Computed values

At the DFT (r2SCAN) level, Ca2RhIr3Sb4 in P-4m2 shows a resistivity times mean free path along worst axis of 101 ×10⁻¹⁶ Ω m² and a spin polarisation of current of 4 %.
At the r2SCAN+U level, Sr$_{5}$Cr$_{3}$F$_{19}$ in #1 shows an elastic constant (C44) of 36.7 GPa, an elastic constant (C55) of 14.9 GPa, an elastic constant (C66) of 13.7 GPa, an elastic constant (C14) of 0.3 GPa, an elastic constant (C15) of 2.5 GPa and an elastic constant (C16) of -0.2 GPa.
At the r2SCAN+rVV10 level, CrBrF$_{6}$ in #4 shows a mean spins with what they induce (Cr) of 3 μB.
According to r2SCAN+rVV10, NaSm2US6 in R3 has a volume of 25.9 Å³ per atom.